DFT results

According to DFT (PBE), MgZn2HgSe4 (#25) (-1% (001) biaxial strain) has a calculated energy band gap of 0.63 eV.
At the DFT (PBEsol) level, RhCd2 (#123) shows a cell parameter a of 4.517 Å, a lattice parameter c of 2.999 Å, a mass density of 8.897 g cm⁻³, an average nearest-neighbor distance ⟨dNN⟩ of 2.711 Å, a shortest bond length from Cd to its first coordination sphere of 2.711 Å and a longest Cd–neighbour distance in the first coordination sphere of 3.194 Å.
At the DFT-LDA level, B2NSb (P3m1) (remark: doubtful: it includes the strain energy of another functional's geometry) shows a formation energy from the elements of 0.67 eV atom⁻¹.
According to DFT (PBE), MnPtGe (#189) has a volume per atom of 15.5 Å^3/atom.